First-principles data

Compound  System  Theory  R(Si-Si) in the transition-state geometry, new bond [Å]  TS bond distance Si-H, shorter of the two bonds formed in the reaction [Å]  TS bond distance Si-H, longer of the two bonds formed in the reaction [Å]  d(Si–Si) at the TS (bond cleaved) [Å]  R(Si-H) in the transition-state geometry, shorter of the two bonds broken [Å]  R(Si-H) in the transition-state geometry, longer of the two bonds broken [Å]
hydrogen-covered silicon (001)-2×1 surface containing rebonded SB steps  reaction Si2H6(g) + H* → SiH3* + SiH4(g) (exchange with a surface group; the molecule's Si atom gives one of its own H atoms to the leaving group, and takes the surface's) at a surface Si atom that is rebonded to a step, lateral cell area of 4.73 nm²  r²SCAN+rVV10  3.36  1.65  2.54  2.45  1.50  1.70